DFT results

Task: estimate the r2SCAN result for CuSb2As (space group P4mm).
Answer: ΔHf 0.18 eV per atom

Q: What does r2SCAN+rVV10 give for the (01-12) surface plane of Cs3CuS2 (space group R-3c) (remark: perhaps lowered by a distortion)?
A: The surface energy is 0.31 J/m^2.

Q: What does PBEsol give for Zr2SiAs3 (space group P-4m2)?
A: The ΔHf is -0.89 eV per atom.

Task: estimate the r2SCAN result for the (21-30) surface plane of Mo2Ni3Si Laves phase.
Answer: surface energy 2.92 J/m^2

Task: estimate the r2SCAN result for the (210) surface of BaSrBiInO6 (space group F-43m) (remark: perhaps lowered by a distortion).
Answer: surface energy 1.17 J/m^2

Q: What does HSE06 give for B1 PbSe?
A: The calculated VBM–CBM gap is 0.79 eV.
Experimentally, it has a band gap of 0.26 eV (halite, 298 K).

Task: estimate the HSE06 result for SrNdAlO4 (space group I4mm) (remark: 4f levels left out).
Answer: calculated VBM–CBM gap 4.81 eV

Q: What does r2SCAN give for Zr40Si10N19Cl (space group Cm) (no spin)?
A: The ΔHf is -1.38 eV per atom.

Q: What does r2SCAN give for K2UO4 (space group I4/mmm)?
A: The incompressibility is 67 GPa.

Task: estimate the r2SCAN+rVV10 result for ScVSi (space group Immm).
Answer: G-modulus 64 GPa and Young's modulus of elasticity 158 GPa

Q: What does r2SCAN give for the (11-20) surface plane of Ir3InGa2 (space group P-3m1)?
A: The surface energy is 1.20 J/m^2.

Q: What does PET-MAD, on structures that it relaxed and DFT didn't give for the (111) surface plane of C15 SrPt2 (remark: on (111))?
A: The dissociative adsorption barrier of gas-phase H2 (MLIP, on MLIP-relaxed structures) is 0.00 eV.

Task: estimate the r2SCAN result for layered perovskite Sr2MoO4 (space group I4/mmm).
Answer: ρ 5.61 g/cc, energy above the convex hull of competing phases -7 meV/atom, cohesion energy 5.69 eV per atom and density of states at the Fermi level 0.14 per eV per atom

Q: What does r2SCAN give for Cu4Ge (space group I4/m)?
A: The elongation of the Wulff shape is 1.05, the Wulff shape flatness is 1, the Wulff area ratio A_{hkl}/A_total for the dominant form is 57 %, the Wulff-averaged surface energy is 1.224 J/m^2, the E_f of a 5 nm nanoparticle is 0.140 eV per atom and the degree of sphericity of the equilibrium crystal habit is 0.93.

Task: estimate the r2SCAN result for CeNiGa2 (space group Cmmm) (remark: the magnetic order is undecided).
Answer: highest magnetic moment on any atom 0.86 μ_B, magnetic polarization J 0.00 T, absolute value of the spin polarization at EF 0.00 % and ferromagnetic stabilization energy relative to the lowest competing magnetic order -3 meV per magnetic atom

Task: estimate the r2SCAN result for BaRh5P2 (space group Immm).
Answer: magnetic moment per atom 0.00 μ_B/atom